Calculated properties

compound	system	theory	remark	¹¹⁵In NQCC (C_Q) [MHz]	electric-field-gradient (EFG) asymmetry η
non-crystalline InGaZnO4 formed by cooling at 3 kelvin per picosecond	In atom (bonded to 5 O; 3.30 Å from the defect) at interstitial H (charge +1; as a hydroxyl; nearest metals Ga at 2.5 Å, Zn at 2.7 Å, Zn at 2.7 Å, In at 2.8 Å and Zn at 2.8 Å)	r²SCAN	such values missed their lab check, which had only other elements; a learned potential made the glass	139	0.87